DFT results

- ZnZr2Sc (#139): r²SCAN cell volume per atom 21.0 A^3/atom